| Compound | Space group | Case | Functional | Remark | Substitution energy [eV] |
|---|---|---|---|---|---|
| Nb3In | Pm-3n | W substituting for In, 1 in 8 | optB88-vdW | doubtful: it includes the strain energy of another functional's geometry | -0.58 |
| Co1 O4 U1 | #74 | Cr substituting for Co (CrCo), 1 out of 4 | r2SCAN | - | -2.34 |
| antiperovskite Sr3NBi | - | P substituting for N (PN), 1 out of 7 | BEEF-vdW | doubtful: it includes the strain energy of another functional's geometry | -0.22 |
| Pd3 S4 | #227 | Cl substituting for S (ClS), 1 out of 32 | PET-MAD-S 1.6 (machine-learned potential) | - | 0.00 |
| Ba3 C3 N3 Rh1 | #176 | Al substituting for C (AlC), 1 out of 12 | PET-OMat-S (machine-learned potential) | - | 1.52 |
| RuAl2 | Fddd | Pb substituting for Ru, 1 in 8 | r2SCAN | - | 6.67 |
| Mo1 Se8 Ti1 W2 | #25 | Br substituting for Se (BrSe) (next to 1 Mo and 2 W), 1 out of 16 | r²SCAN+SOC | doubtful: it includes the strain energy of another functional's geometry | 0.85 |
| Pd1 Y1 Zn1 | #157 | Ga substituting for Zn (GaZn), 1 out of 9 | PET-OMat-S (machine-learned potential) | - | -0.39 |
| wurtz-stannite Cu2HgSiSe4 | - | Sn substituting for Si (SnSi), 1 out of 4 | PBEsol | - | 0.34 |
| wurtzite-stannite Cu2CdSiS4 | - | Cl substituting for S (ClS) (site 1 of 3), 1 out of 16 | r2SCAN | - | 1.81 |
| In1 La3 O6 | #36 | P substituting for O (PO) (site 4 of 4), 1 out of 24 | r2SCAN | - | 5.56 |
| C2 Ga1 Ge1 Mo4 | #187 | Zn substituting for Ge (ZnGe), 1 out of 4 | HSE06 | - | 0.02 |
| Ag1 Al4 Pt3 Sr2 | #115 | Ca substituting for Sr (CaSr), 1 out of 8 | HSE06 | - | -0.15 |
| Al2 As6 Ga3 In1 | #1 | Sn substituting for In (SnIn), 1 out of 4 | HSE06 | doubtful | 1.53 |
| 2H-AgAlO2 | - | Au substituting for Ag (AuAg), 1 out of 8 | r2SCAN | - | 0.18 |
| C1 N1 Na1 S1 | #62 | P substituting for S (PS), 1 out of 8 | AM05 | doubtful: it includes the strain energy of another functional's geometry | 2.28 |
| B3 Rh1 W3 | #63 | C substituting for B (CB) (next to 2 B), 1 out of 18 | HSE06 | - | 2.56 |
| Ga2AlB2P5 | Cm | Cd substituting for Ga (site 2 of 2), 1 in 10 | r2SCAN | - | 1.64 |
| Ag1 Mg4 Pt2 | #166 | Ni substituting for Ag (NiAg), 1 out of 4 | LDA | doubtful: it includes the strain energy of another functional's geometry | 0.44 |
| alpha-PbO2 | - | Bi substituting for Pb (BiPb), 1 out of 8 | r²SCAN+rVV10 | - | -0.54 |
| Al1 C3 Ta2 Zr2 | #156 | B substituting for C (BC) (site 4 of 6), 1 out of 24 | r²SCAN+SOC | - | 0.64 |
| Ag1 Bi1 Fr2 I6 | #225 | Ge substituting for Bi (GeBi), 1 out of 4 | PBEsol | doubtful | 0.75 |
| Ga8P7As | Fmm2 | Se substituting for P (site 3 of 3), 1 in 14 | r²SCAN+SOC | doubtful | 0.93 |
| La1 Ni9 Y2 | #12 | Pd substituting for Ni (PdNi) (site 3 of 3), 1 out of 27 | PBEsol | - | -0.44 |